Relaxed structures from a DFT study of the solute Mn on the (0001) surface of Ru (P63/mmc); unreconstructed, on the vicinal (01-19) surface with terraces 10.5 Å wide on average, between A and B steps in turn, one Mn per 8.1 Å of step

They can include metastable forms, forms that only their symmetry keeps from distorting, and reference structures, such as a clean host or a free molecule. Many lattices were held, and may come from another functional.

A slab (1 Mn and 137 Ru atoms, net moment 3 μB), relaxed in PBEsol with the first 69 atoms held:
138
Lattice="8.0601 0 0 4.0301 21.3647 0 0 0 24.2" pbc="T T F"
Ru 2.687 12.112 5.488
Ru 5.373 12.112 5.488
Ru 8.06 12.112 5.488
Ru 1.343 1.81 5.565
Ru 4.03 1.81 5.565
Ru 6.717 1.81 5.565
Ru 4.03 14.392 5.949
Ru 6.717 14.392 5.949
Ru 9.403 14.392 5.949
Ru 2.687 4.09 6.026
Ru 5.373 4.09 6.026
Ru 8.06 4.09 6.026
Ru 5.373 16.673 6.41
Ru 8.06 16.673 6.41
Ru 10.747 16.673 6.41
Ru 1.343 6.371 6.487
Ru 4.03 6.371 6.487
Ru 6.717 6.371 6.487
Ru 2.687 8.651 6.949
Ru 5.373 8.651 6.949
Ru 8.06 8.651 6.949
Ru 4.03 18.954 6.872
Ru 6.717 18.954 6.872
Ru 9.403 18.954 6.872
Ru 5.373 21.234 7.333
Ru 8.06 21.234 7.333
Ru 10.747 21.234 7.333
Ru 4.03 10.932 7.41
Ru 6.717 10.932 7.41
Ru 9.403 10.932 7.41
Ru 2.687 2.15 7.794
Ru 5.373 2.15 7.794
Ru 8.06 2.15 7.794
Ru 2.687 13.213 7.871
Ru 5.373 13.213 7.871
Ru 8.06 13.213 7.871
Ru 1.343 4.431 8.255
Ru 4.03 4.431 8.255
Ru 6.717 4.431 8.255
Ru 4.03 15.493 8.332
Ru 6.717 15.493 8.332
Ru 9.403 15.493 8.332
Ru 2.687 6.711 8.717
Ru 5.373 6.711 8.717
Ru 8.06 6.711 8.717
Ru 5.373 17.774 8.793
Ru 8.06 17.774 8.793
Ru 10.747 17.774 8.793
Ru 4.03 8.992 9.178
Ru 6.717 8.992 9.178
Ru 9.403 8.992 9.178
Ru 4.03 20.054 9.255
Ru 6.717 20.054 9.255
Ru 9.403 20.054 9.255
Ru 2.687 11.272 9.639
Ru 5.373 11.272 9.639
Ru 8.06 11.272 9.639
Ru 1.343 0.97 9.716
Ru 4.03 0.97 9.716
Ru 6.717 0.97 9.716
Ru 4.03 13.553 10.1
Ru 6.717 13.553 10.1
Ru 9.403 13.553 10.1
Ru 2.687 3.251 10.177
Ru 5.373 3.251 10.177
Ru 8.06 3.251 10.177
Ru 5.373 15.834 10.562
Ru 8.06 15.834 10.562
Ru 10.747 15.834 10.562
Ru 1.343 5.527 10.645
Ru 4.03 5.529 10.63
Ru 6.716 5.529 10.63
Ru 4.03 18.119 11.007
Ru 6.717 18.119 11.007
Ru 9.403 18.122 11.008
Ru 2.684 7.822 11.087
Ru 5.373 7.821 11.095
Ru 8.062 7.822 11.087
Ru 5.373 20.411 11.492
Ru 8.059 20.416 11.496
Ru 10.748 20.416 11.496
Ru 4.03 10.114 11.556
Ru 6.717 10.114 11.556
Ru 9.403 10.113 11.56
Ru 2.685 1.308 11.969
Ru 5.373 1.309 11.97
Ru 8.061 1.308 11.969
Ru 2.686 12.38 12.037
Ru 5.373 12.379 12.037
Ru 8.06 12.38 12.037
Ru 1.343 3.594 12.424
Ru 4.027 3.586 12.429
Ru 6.72 3.586 12.429
Ru 4.03 14.653 12.513
Ru 6.717 14.653 12.513
Ru 9.403 14.653 12.512
Ru 2.679 5.86 12.864
Ru 5.373 5.864 12.879
Ru 8.068 5.86 12.864
Ru 5.373 16.926 12.94
Ru 8.06 16.927 12.942
Ru 10.747 16.927 12.942
Ru 4.03 8.145 13.319
Ru 6.717 8.145 13.319
Ru 9.403 8.136 13.323
Ru 4.03 19.21 13.394
Ru 6.716 19.21 13.394
Ru 9.403 19.208 13.391
Ru 2.685 10.467 13.826
Ru 5.373 10.461 13.819
Ru 8.062 10.467 13.826
Ru 1.343 0.161 13.881
Ru 4.024 0.17 13.887
Ru 6.723 0.17 13.887
Ru 4.029 12.738 14.206
Ru 6.718 12.738 14.206
Ru 9.403 12.739 14.204
Ru 2.699 2.402 14.267
Ru 5.373 2.426 14.284
Ru 8.047 2.402 14.267
Ru 5.373 14.996 14.647
Ru 8.059 14.995 14.649
Ru 10.748 14.995 14.649
Ru 4.063 4.697 14.722
Ru 6.684 4.697 14.722
Mn 1.343 4.696 14.753
Ru 4.03 17.308 15.096
Ru 6.717 17.308 15.096
Ru 9.403 17.309 15.098
Ru 2.698 7.019 15.16
Ru 5.373 7.009 15.153
Ru 8.049 7.019 15.16
Ru 5.373 19.465 15.497
Ru 8.061 19.465 15.493
Ru 10.746 19.465 15.493
Ru 4.029 9.168 15.582
Ru 6.717 9.168 15.582
Ru 9.403 9.162 15.588

A slab (1 Mn and 137 Ru atoms, net moment 1.7 μB), relaxed in PBEsol with the first 69 atoms held:
138
Lattice="8.0601 0 0 4.0301 21.3647 0 0 0 24.2" pbc="T T F"
Ru 2.687 12.112 5.488
Ru 5.373 12.112 5.488
Ru 8.06 12.112 5.488
Ru 1.343 1.81 5.565
Ru 4.03 1.81 5.565
Ru 6.717 1.81 5.565
Ru 4.03 14.392 5.949
Ru 6.717 14.392 5.949
Ru 9.403 14.392 5.949
Ru 2.687 4.09 6.026
Ru 5.373 4.09 6.026
Ru 8.06 4.09 6.026
Ru 5.373 16.673 6.41
Ru 8.06 16.673 6.41
Ru 10.747 16.673 6.41
Ru 1.343 6.371 6.487
Ru 4.03 6.371 6.487
Ru 6.717 6.371 6.487
Ru 2.687 8.651 6.949
Ru 5.373 8.651 6.949
Ru 8.06 8.651 6.949
Ru 4.03 18.954 6.872
Ru 6.717 18.954 6.872
Ru 9.403 18.954 6.872
Ru 5.373 21.234 7.333
Ru 8.06 21.234 7.333
Ru 10.747 21.234 7.333
Ru 4.03 10.932 7.41
Ru 6.717 10.932 7.41
Ru 9.403 10.932 7.41
Ru 2.687 2.15 7.794
Ru 5.373 2.15 7.794
Ru 8.06 2.15 7.794
Ru 2.687 13.213 7.871
Ru 5.373 13.213 7.871
Ru 8.06 13.213 7.871
Ru 1.343 4.431 8.255
Ru 4.03 4.431 8.255
Ru 6.717 4.431 8.255
Ru 4.03 15.493 8.332
Ru 6.717 15.493 8.332
Ru 9.403 15.493 8.332
Ru 2.687 6.711 8.717
Ru 5.373 6.711 8.717
Ru 8.06 6.711 8.717
Ru 5.373 17.774 8.793
Ru 8.06 17.774 8.793
Ru 10.747 17.774 8.793
Ru 4.03 8.992 9.178
Ru 6.717 8.992 9.178
Ru 9.403 8.992 9.178
Ru 4.03 20.054 9.255
Ru 6.717 20.054 9.255
Ru 9.403 20.054 9.255
Ru 2.687 11.272 9.639
Ru 5.373 11.272 9.639
Ru 8.06 11.272 9.639
Ru 1.343 0.97 9.716
Ru 4.03 0.97 9.716
Ru 6.717 0.97 9.716
Ru 4.03 13.553 10.1
Ru 6.717 13.553 10.1
Ru 9.403 13.553 10.1
Ru 2.687 3.251 10.177
Ru 5.373 3.251 10.177
Ru 8.06 3.251 10.177
Ru 5.373 15.834 10.562
Ru 8.06 15.834 10.562
Ru 10.747 15.834 10.562
Ru 1.343 5.53 10.637
Ru 4.031 5.53 10.637
Ru 6.717 5.531 10.638
Ru 4.03 18.12 11.01
Ru 6.717 18.121 11.011
Ru 9.404 18.12 11.01
Ru 2.687 7.822 11.087
Ru 5.376 7.821 11.091
Ru 8.058 7.821 11.091
Ru 5.375 20.416 11.495
Ru 8.059 20.416 11.495
Ru 10.747 20.414 11.495
Ru 4.024 10.116 11.561
Ru 6.717 10.112 11.553
Ru 9.41 10.116 11.561
Ru 2.687 1.313 11.968
Ru 5.374 1.313 11.968
Ru 8.06 1.313 11.968
Ru 2.687 12.36 12.046
Ru 5.372 12.377 12.035
Ru 8.062 12.377 12.035
Ru 1.342 3.589 12.427
Ru 4.031 3.589 12.427
Ru 6.717 3.591 12.43
Ru 4.027 14.648 12.516
Ru 6.717 14.649 12.512
Ru 9.406 14.648 12.516
Ru 2.687 5.869 12.871
Ru 5.373 5.873 12.881
Ru 8.06 5.873 12.881
Ru 5.373 16.921 12.942
Ru 8.061 16.921 12.942
Ru 10.747 16.925 12.943
Ru 4.025 8.147 13.308
Ru 6.717 8.145 13.318
Ru 9.408 8.147 13.308
Ru 4.032 19.212 13.395
Ru 6.717 19.213 13.398
Ru 9.402 19.212 13.395
Mn 2.687 10.438 13.781
Ru 5.375 10.473 13.818
Ru 8.058 10.473 13.818
Ru 1.343 0.162 13.882
Ru 4.031 0.162 13.882
Ru 6.717 0.159 13.883
Ru 4.022 12.725 14.202
Ru 6.717 12.734 14.206
Ru 9.412 12.725 14.202
Ru 2.687 2.434 14.271
Ru 5.372 2.43 14.273
Ru 8.061 2.43 14.273
Ru 5.368 14.984 14.647
Ru 8.065 14.984 14.647
Ru 1.344 4.7 14.724
Ru 4.029 4.7 14.724
Ru 6.717 4.701 14.728
Ru 10.747 14.994 14.653
Ru 2.687 7.016 15.149
Ru 4.032 17.303 15.096
Ru 6.717 17.305 15.096
Ru 9.401 17.303 15.096
Ru 5.366 7.026 15.162
Ru 8.067 7.026 15.162
Ru 4.002 9.215 15.54
Ru 9.431 9.215 15.54
Ru 5.373 19.456 15.499
Ru 8.06 19.456 15.499
Ru 10.747 19.461 15.495
Ru 6.717 9.187 15.577

A slab (1 Mn and 137 Ru atoms, net moment 2.7 μB), relaxed in PBEsol with the first 69 atoms held:
138
Lattice="8.0601 0 0 4.0301 21.3647 0 0 0 24.2" pbc="T T F"
Ru 2.687 12.112 5.488
Ru 5.373 12.112 5.488
Ru 8.06 12.112 5.488
Ru 1.343 1.81 5.565
Ru 4.03 1.81 5.565
Ru 6.717 1.81 5.565
Ru 4.03 14.392 5.949
Ru 6.717 14.392 5.949
Ru 9.403 14.392 5.949
Ru 2.687 4.09 6.026
Ru 5.373 4.09 6.026
Ru 8.06 4.09 6.026
Ru 5.373 16.673 6.41
Ru 8.06 16.673 6.41
Ru 10.747 16.673 6.41
Ru 1.343 6.371 6.487
Ru 4.03 6.371 6.487
Ru 6.717 6.371 6.487
Ru 2.687 8.651 6.949
Ru 5.373 8.651 6.949
Ru 8.06 8.651 6.949
Ru 4.03 18.954 6.872
Ru 6.717 18.954 6.872
Ru 9.403 18.954 6.872
Ru 5.373 21.234 7.333
Ru 8.06 21.234 7.333
Ru 10.747 21.234 7.333
Ru 4.03 10.932 7.41
Ru 6.717 10.932 7.41
Ru 9.403 10.932 7.41
Ru 2.687 2.15 7.794
Ru 5.373 2.15 7.794
Ru 8.06 2.15 7.794
Ru 2.687 13.213 7.871
Ru 5.373 13.213 7.871
Ru 8.06 13.213 7.871
Ru 1.343 4.431 8.255
Ru 4.03 4.431 8.255
Ru 6.717 4.431 8.255
Ru 4.03 15.493 8.332
Ru 6.717 15.493 8.332
Ru 9.403 15.493 8.332
Ru 2.687 6.711 8.717
Ru 5.373 6.711 8.717
Ru 8.06 6.711 8.717
Ru 5.373 17.774 8.793
Ru 8.06 17.774 8.793
Ru 10.747 17.774 8.793
Ru 4.03 8.992 9.178
Ru 6.717 8.992 9.178
Ru 9.403 8.992 9.178
Ru 4.03 20.054 9.255
Ru 6.717 20.054 9.255
Ru 9.403 20.054 9.255
Ru 2.687 11.272 9.639
Ru 5.373 11.272 9.639
Ru 8.06 11.272 9.639
Ru 1.343 0.97 9.716
Ru 4.03 0.97 9.716
Ru 6.717 0.97 9.716
Ru 4.03 13.553 10.1
Ru 6.717 13.553 10.1
Ru 9.403 13.553 10.1
Ru 2.687 3.251 10.177
Ru 5.373 3.251 10.177
Ru 8.06 3.251 10.177
Ru 5.373 15.834 10.562
Ru 8.06 15.834 10.562
Ru 10.747 15.834 10.562
Ru 1.343 5.532 10.638
Ru 4.028 5.53 10.636
Ru 6.718 5.53 10.636
Ru 4.03 18.12 11.007
Ru 6.717 18.12 11.007
Ru 9.403 18.12 11.009
Ru 2.686 7.823 11.091
Ru 5.373 7.822 11.095
Ru 8.061 7.823 11.091
Ru 5.373 20.413 11.495
Ru 8.058 20.412 11.495
Ru 10.749 20.412 11.495
Ru 4.034 10.114 11.554
Ru 6.713 10.114 11.554
Ru 9.403 10.115 11.569
Ru 2.685 1.311 11.965
Ru 5.373 1.312 11.965
Ru 8.062 1.311 11.965
Ru 2.684 12.386 12.034
Ru 5.373 12.376 12.045
Ru 8.063 12.386 12.034
Ru 1.343 3.583 12.423
Ru 4.03 3.587 12.428
Ru 6.717 3.587 12.428
Ru 4.032 14.655 12.512
Ru 6.715 14.655 12.512
Ru 9.403 14.652 12.514
Ru 2.687 5.865 12.878
Ru 5.373 5.868 12.87
Ru 8.06 5.865 12.878
Ru 5.373 16.928 12.94
Ru 8.06 16.928 12.942
Ru 10.747 16.928 12.942
Ru 4.022 8.137 13.316
Ru 6.725 8.137 13.316
Ru 9.403 8.162 13.322
Ru 4.03 19.212 13.396
Ru 6.717 19.212 13.396
Ru 9.403 19.21 13.394
Ru 2.681 10.468 13.809
Ru 5.373 10.472 13.83
Ru 8.066 10.468 13.809
Ru 1.343 0.159 13.881
Ru 4.028 0.168 13.883
Ru 6.719 0.168 13.883
Ru 4.031 12.746 14.208
Ru 6.715 12.746 14.208
Ru 9.403 12.735 14.202
Ru 2.692 2.423 14.272
Ru 5.373 2.409 14.268
Ru 8.055 2.423 14.272
Ru 5.373 14.994 14.647
Ru 8.059 14.998 14.649
Ru 10.748 14.998 14.649
Ru 1.343 4.698 14.721
Ru 4.02 4.715 14.727
Ru 6.727 4.715 14.727
Ru 4.028 17.308 15.097
Ru 6.718 17.308 15.097
Ru 9.403 17.307 15.098
Ru 2.702 6.965 15.162
Ru 5.373 6.998 15.164
Ru 8.045 6.965 15.162
Ru 5.373 19.463 15.499
Ru 8.061 19.465 15.495
Ru 10.746 19.465 15.495
Ru 4.054 9.169 15.569
Ru 6.693 9.169 15.569
Mn 9.403 9.207 15.61

A slab (1 Mn and 138 Ru atoms, net moment 2.9 μB), relaxed in PBEsol with the first 69 atoms held:
139
Lattice="8.0601 0 0 4.0301 21.3647 0 0 0 24.2" pbc="T T F"
Ru 2.687 12.112 5.488
Ru 5.373 12.112 5.488
Ru 8.06 12.112 5.488
Ru 1.343 1.81 5.565
Ru 4.03 1.81 5.565
Ru 6.717 1.81 5.565
Ru 4.03 14.392 5.949
Ru 6.717 14.392 5.949
Ru 9.403 14.392 5.949
Ru 2.687 4.09 6.026
Ru 5.373 4.09 6.026
Ru 8.06 4.09 6.026
Ru 5.373 16.673 6.41
Ru 8.06 16.673 6.41
Ru 10.747 16.673 6.41
Ru 1.343 6.371 6.487
Ru 4.03 6.371 6.487
Ru 6.717 6.371 6.487
Ru 2.687 8.651 6.949
Ru 5.373 8.651 6.949
Ru 8.06 8.651 6.949
Ru 4.03 18.954 6.872
Ru 6.717 18.954 6.872
Ru 9.403 18.954 6.872
Ru 5.373 21.234 7.333
Ru 8.06 21.234 7.333
Ru 10.747 21.234 7.333
Ru 4.03 10.932 7.41
Ru 6.717 10.932 7.41
Ru 9.403 10.932 7.41
Ru 2.687 2.15 7.794
Ru 5.373 2.15 7.794
Ru 8.06 2.15 7.794
Ru 2.687 13.213 7.871
Ru 5.373 13.213 7.871
Ru 8.06 13.213 7.871
Ru 1.343 4.431 8.255
Ru 4.03 4.431 8.255
Ru 6.717 4.431 8.255
Ru 4.03 15.493 8.332
Ru 6.717 15.493 8.332
Ru 9.403 15.493 8.332
Ru 2.687 6.711 8.717
Ru 5.373 6.711 8.717
Ru 8.06 6.711 8.717
Ru 5.373 17.774 8.793
Ru 8.06 17.774 8.793
Ru 10.747 17.774 8.793
Ru 4.03 8.992 9.178
Ru 6.717 8.992 9.178
Ru 9.403 8.992 9.178
Ru 4.03 20.054 9.255
Ru 6.717 20.054 9.255
Ru 9.403 20.054 9.255
Ru 2.687 11.272 9.639
Ru 5.373 11.272 9.639
Ru 8.06 11.272 9.639
Ru 1.343 0.97 9.716
Ru 4.03 0.97 9.716
Ru 6.717 0.97 9.716
Ru 4.03 13.553 10.1
Ru 6.717 13.553 10.1
Ru 9.403 13.553 10.1
Ru 2.687 3.251 10.177
Ru 5.373 3.251 10.177
Ru 8.06 3.251 10.177
Ru 5.373 15.834 10.562
Ru 8.06 15.834 10.562
Ru 10.747 15.834 10.562
Ru 1.343 5.532 10.638
Ru 4.03 5.53 10.638
Ru 6.717 5.532 10.638
Ru 4.03 18.12 11.008
Ru 6.716 18.122 11.011
Ru 9.404 18.122 11.011
Ru 2.687 7.819 11.096
Ru 5.374 7.819 11.096
Ru 8.06 7.822 11.094
Ru 5.373 20.414 11.495
Ru 8.06 20.417 11.495
Ru 10.747 20.414 11.495
Ru 4.03 10.112 11.566
Ru 6.703 10.112 11.555
Ru 9.418 10.112 11.555
Ru 2.685 1.313 11.967
Ru 5.375 1.313 11.967
Ru 8.06 1.311 11.965
Ru 2.69 12.379 12.031
Ru 5.37 12.379 12.031
Ru 8.06 12.387 12.042
Ru 1.341 3.586 12.426
Ru 4.03 3.588 12.427
Ru 6.719 3.586 12.426
Ru 4.03 14.653 12.508
Ru 6.723 14.661 12.505
Ru 9.397 14.661 12.505
Ru 2.687 5.861 12.876
Ru 5.373 5.861 12.876
Ru 8.06 5.872 12.882
Ru 5.371 16.932 12.943
Ru 8.06 16.933 12.946
Ru 10.749 16.932 12.943
Ru 4.03 8.133 13.325
Ru 6.714 8.146 13.323
Ru 9.406 8.146 13.323
Ru 4.03 19.215 13.397
Ru 6.719 19.213 13.398
Ru 9.401 19.213 13.398
Ru 8.06 10.426 13.765
Ru 2.693 10.468 13.835
Ru 5.367 10.468 13.835
Ru 1.343 0.164 13.883
Ru 4.03 0.164 13.881
Ru 6.717 0.164 13.883
Ru 4.03 12.747 14.208
Ru 6.677 12.762 14.237
Ru 9.443 12.762 14.237
Ru 2.685 2.426 14.271
Ru 5.375 2.426 14.271
Ru 8.06 2.427 14.274
Ru 5.374 14.994 14.647
Ru 10.746 14.994 14.647
Ru 1.339 4.693 14.725
Ru 4.03 4.704 14.728
Ru 6.721 4.693 14.725
Ru 8.06 15.004 14.659
Ru 4.03 17.32 15.1
Ru 6.716 17.308 15.098
Ru 9.404 17.308 15.098
Ru 2.689 6.991 15.166
Ru 5.371 6.991 15.166
Ru 8.06 7.02 15.171
Ru 5.376 19.468 15.5
Ru 8.06 19.465 15.501
Ru 10.745 19.468 15.5
Ru 4.03 9.164 15.584
Ru 6.71 9.189 15.604
Ru 9.41 9.189 15.604
Mn 8.06 11.496 15.955

A slab (1 Mn and 137 Ru atoms, net moment 2.5 μB), relaxed in PBEsol with the first 69 atoms held:
138
Lattice="8.0601 0 0 4.0301 21.3647 0 0 0 24.2" pbc="T T F"
Ru 2.687 12.112 5.488
Ru 5.373 12.112 5.488
Ru 8.06 12.112 5.488
Ru 1.343 1.81 5.565
Ru 4.03 1.81 5.565
Ru 6.717 1.81 5.565
Ru 4.03 14.392 5.949
Ru 6.717 14.392 5.949
Ru 9.403 14.392 5.949
Ru 2.687 4.09 6.026
Ru 5.373 4.09 6.026
Ru 8.06 4.09 6.026
Ru 5.373 16.673 6.41
Ru 8.06 16.673 6.41
Ru 10.747 16.673 6.41
Ru 1.343 6.371 6.487
Ru 4.03 6.371 6.487
Ru 6.717 6.371 6.487
Ru 2.687 8.651 6.949
Ru 5.373 8.651 6.949
Ru 8.06 8.651 6.949
Ru 4.03 18.954 6.872
Ru 6.717 18.954 6.872
Ru 9.403 18.954 6.872
Ru 5.373 21.234 7.333
Ru 8.06 21.234 7.333
Ru 10.747 21.234 7.333
Ru 4.03 10.932 7.41
Ru 6.717 10.932 7.41
Ru 9.403 10.932 7.41
Ru 2.687 2.15 7.794
Ru 5.373 2.15 7.794
Ru 8.06 2.15 7.794
Ru 2.687 13.213 7.871
Ru 5.373 13.213 7.871
Ru 8.06 13.213 7.871
Ru 1.343 4.431 8.255
Ru 4.03 4.431 8.255
Ru 6.717 4.431 8.255
Ru 4.03 15.493 8.332
Ru 6.717 15.493 8.332
Ru 9.403 15.493 8.332
Ru 2.687 6.711 8.717
Ru 5.373 6.711 8.717
Ru 8.06 6.711 8.717
Ru 5.373 17.774 8.793
Ru 8.06 17.774 8.793
Ru 10.747 17.774 8.793
Ru 4.03 8.992 9.178
Ru 6.717 8.992 9.178
Ru 9.403 8.992 9.178
Ru 4.03 20.054 9.255
Ru 6.717 20.054 9.255
Ru 9.403 20.054 9.255
Ru 2.687 11.272 9.639
Ru 5.373 11.272 9.639
Ru 8.06 11.272 9.639
Ru 1.343 0.97 9.716
Ru 4.03 0.97 9.716
Ru 6.717 0.97 9.716
Ru 4.03 13.553 10.1
Ru 6.717 13.553 10.1
Ru 9.403 13.553 10.1
Ru 2.687 3.251 10.177
Ru 5.373 3.251 10.177
Ru 8.06 3.251 10.177
Ru 5.373 15.834 10.562
Ru 8.06 15.834 10.562
Ru 10.747 15.834 10.562
Ru 1.343 5.528 10.638
Ru 4.03 5.531 10.637
Ru 6.716 5.531 10.637
Ru 4.028 18.12 11.01
Ru 6.718 18.12 11.01
Ru 9.403 18.119 11.01
Ru 2.686 7.82 11.093
Ru 5.373 7.821 11.092
Ru 8.061 7.82 11.093
Ru 5.373 20.415 11.483
Ru 8.055 20.417 11.499
Ru 10.752 20.417 11.499
Ru 4.029 10.114 11.559
Ru 6.717 10.114 11.559
Ru 9.403 10.117 11.559
Ru 2.677 1.305 11.959
Ru 5.373 1.309 11.972
Ru 8.07 1.305 11.959
Ru 2.687 12.38 12.036
Ru 5.373 12.38 12.034
Ru 8.06 12.38 12.036
Ru 1.343 3.585 12.43
Ru 4.028 3.585 12.426
Ru 6.719 3.585 12.426
Ru 4.031 14.655 12.513
Ru 6.715 14.655 12.513
Ru 9.403 14.656 12.514
Ru 2.685 5.864 12.875
Ru 5.373 5.864 12.876
Ru 8.062 5.864 12.875
Ru 5.373 16.928 12.942
Ru 8.061 16.932 12.944
Ru 10.746 16.932 12.944
Ru 4.031 8.139 13.32
Ru 6.716 8.139 13.32
Ru 9.403 8.14 13.322
Ru 4.034 19.224 13.4
Ru 6.713 19.224 13.4
Ru 9.403 19.214 13.392
Ru 2.686 10.467 13.825
Ru 5.373 10.464 13.822
Ru 8.06 10.467 13.825
Mn 1.343 0.128 13.883
Ru 4.019 0.166 13.885
Ru 6.728 0.166 13.885
Ru 4.03 12.74 14.204
Ru 6.717 12.74 14.204
Ru 9.403 12.74 14.204
Ru 2.702 2.439 14.27
Ru 5.373 2.428 14.27
Ru 8.045 2.439 14.27
Ru 5.373 14.993 14.647
Ru 8.058 14.998 14.649
Ru 10.748 14.998 14.649
Ru 1.343 4.692 14.731
Ru 4.023 4.679 14.722
Ru 6.723 4.679 14.722
Ru 4.028 17.309 15.094
Ru 6.719 17.309 15.094
Ru 9.403 17.311 15.1
Ru 2.687 7.009 15.161
Ru 5.373 7.016 15.162
Ru 8.059 7.009 15.161
Ru 5.373 19.463 15.504
Ru 8.061 19.462 15.497
Ru 10.746 19.462 15.497
Ru 4.029 9.166 15.583
Ru 6.718 9.166 15.583
Ru 9.403 9.17 15.582

A slab (1 Mn and 137 Ru atoms, net moment 3.1 μB), relaxed in PBEsol with the first 69 atoms held:
138
Lattice="8.0601 0 0 4.0301 21.3647 0 0 0 24.2" pbc="T T F"
Ru 2.687 12.112 5.488
Ru 5.373 12.112 5.488
Ru 8.06 12.112 5.488
Ru 1.343 1.81 5.565
Ru 4.03 1.81 5.565
Ru 6.717 1.81 5.565
Ru 4.03 14.392 5.949
Ru 6.717 14.392 5.949
Ru 9.403 14.392 5.949
Ru 2.687 4.09 6.026
Ru 5.373 4.09 6.026
Ru 8.06 4.09 6.026
Ru 5.373 16.673 6.41
Ru 8.06 16.673 6.41
Ru 10.747 16.673 6.41
Ru 1.343 6.371 6.487
Ru 4.03 6.371 6.487
Ru 6.717 6.371 6.487
Ru 2.687 8.651 6.949
Ru 5.373 8.651 6.949
Ru 8.06 8.651 6.949
Ru 4.03 18.954 6.872
Ru 6.717 18.954 6.872
Ru 9.403 18.954 6.872
Ru 5.373 21.234 7.333
Ru 8.06 21.234 7.333
Ru 10.747 21.234 7.333
Ru 4.03 10.932 7.41
Ru 6.717 10.932 7.41
Ru 9.403 10.932 7.41
Ru 2.687 2.15 7.794
Ru 5.373 2.15 7.794
Ru 8.06 2.15 7.794
Ru 2.687 13.213 7.871
Ru 5.373 13.213 7.871
Ru 8.06 13.213 7.871
Ru 1.343 4.431 8.255
Ru 4.03 4.431 8.255
Ru 6.717 4.431 8.255
Ru 4.03 15.493 8.332
Ru 6.717 15.493 8.332
Ru 9.403 15.493 8.332
Ru 2.687 6.711 8.717
Ru 5.373 6.711 8.717
Ru 8.06 6.711 8.717
Ru 5.373 17.774 8.793
Ru 8.06 17.774 8.793
Ru 10.747 17.774 8.793
Ru 4.03 8.992 9.178
Ru 6.717 8.992 9.178
Ru 9.403 8.992 9.178
Ru 4.03 20.054 9.255
Ru 6.717 20.054 9.255
Ru 9.403 20.054 9.255
Ru 2.687 11.272 9.639
Ru 5.373 11.272 9.639
Ru 8.06 11.272 9.639
Ru 1.343 0.97 9.716
Ru 4.03 0.97 9.716
Ru 6.717 0.97 9.716
Ru 4.03 13.553 10.1
Ru 6.717 13.553 10.1
Ru 9.403 13.553 10.1
Ru 2.687 3.251 10.177
Ru 5.373 3.251 10.177
Ru 8.06 3.251 10.177
Ru 5.373 15.834 10.562
Ru 8.06 15.834 10.562
Ru 10.747 15.834 10.562
Ru 1.343 5.532 10.637
Ru 4.03 5.532 10.637
Ru 6.717 5.531 10.638
Ru 4.024 18.12 11.003
Ru 6.717 18.12 11.014
Ru 9.41 18.12 11.003
Ru 2.687 7.82 11.094
Ru 5.373 7.823 11.092
Ru 8.061 7.823 11.092
Ru 5.375 20.419 11.492
Ru 8.059 20.419 11.492
Ru 10.747 20.411 11.506
Ru 4.029 10.114 11.558
Ru 6.717 10.114 11.557
Ru 9.404 10.114 11.558
Ru 2.687 1.307 11.973
Ru 5.368 1.315 11.959
Ru 8.066 1.315 11.959
Ru 2.687 12.38 12.037
Ru 5.373 12.38 12.037
Ru 8.061 12.38 12.037
Ru 1.343 3.588 12.424
Ru 4.03 3.588 12.424
Ru 6.717 3.585 12.426
Ru 4.03 14.653 12.511
Ru 6.717 14.655 12.511
Ru 9.403 14.653 12.511
Ru 2.687 5.865 12.874
Ru 5.374 5.866 12.875
Ru 8.06 5.866 12.875
Ru 5.369 16.924 12.942
Ru 8.064 16.924 12.942
Ru 10.747 16.929 12.947
Ru 4.031 8.139 13.32
Ru 6.717 8.139 13.319
Ru 9.403 8.139 13.32
Ru 4.02 19.225 13.391
Ru 6.717 19.217 13.388
Ru 9.413 19.225 13.391
Ru 2.687 10.464 13.821
Ru 5.371 10.47 13.826
Ru 8.063 10.47 13.826
Ru 1.338 0.155 13.884
Ru 4.035 0.155 13.884
Ru 6.717 0.175 13.863
Ru 4.03 12.734 14.203
Ru 6.717 12.72 14.199
Ru 9.403 12.734 14.203
Ru 2.687 2.435 14.271
Ru 5.371 2.432 14.272
Ru 8.062 2.432 14.272
Ru 1.343 4.694 14.725
Ru 4.031 4.694 14.725
Ru 6.717 4.688 14.725
Ru 5.365 15.018 14.651
Ru 8.068 15.018 14.651
Ru 10.747 14.997 14.658
Ru 4.051 17.264 15.088
Ru 6.717 17.306 15.084
Ru 9.382 17.264 15.088
Ru 2.687 7.009 15.161
Ru 5.373 7.013 15.161
Ru 8.061 7.013 15.161
Ru 5.385 19.45 15.499
Ru 8.049 19.45 15.499
Mn 10.747 19.517 15.517
Ru 4.031 9.169 15.583
Ru 6.717 9.17 15.581
Ru 9.403 9.169 15.583
